Q: What does DFT-HSE06 give for an O dangling bond (backed by one Si) with F in place of the O near the interface of SiO2 on Si(001) (model 3) (a-SiO2 side of interface 1, d = 5.4 Å) (remark: one site in one model; not checked against measurements)?
A: The passivation reaction energy (negative if exothermic) exchanging atoms with F2 molecules and O2 molecules (Fermi level at mid-gap of Si) is -3.18 eV.